| Compound | Symmetry | Case | Method | Result |
|---|---|---|---|---|
| Ti3Os2C2 | R-3m | - | r²SCAN | net spin moment 0.00 μB per atom |
| Sr7PtSn8O24 | P1 | - | r2SCANh | net spin moment 0.00 μB per atom |
| Ni3Ga2Si4 | Immm | (100) slab, no spin | r²SCAN | E_vac − E_F 4.80 eV |
| TiTaCN | P4/mmm | - | r²SCAN | K_0 317 GPa |
| ScCo3Al6Si2 | P6/mmm | - | r²SCAN | modulus of rigidity 56 GPa; Young's modulus 147 GPa |
| Co2ZnGa4Ge | P42/m | - | rev-vdW-DF2 | ρ 6.47 g/cm3; decomposition energy (negative if stable) 395 meV/atom; Fermi-level density of states 0.65 per eV per atom |
| KTaN2 | R-3m | (10-14) slab | r²SCAN | surface energy σ 0.61 J/m² |
| Sr2XeF8 | P4/mnc | - | r2SCAN+rVV10 | ρ 4.14 g/cm3; E_coh 3.40 eV atom⁻¹ |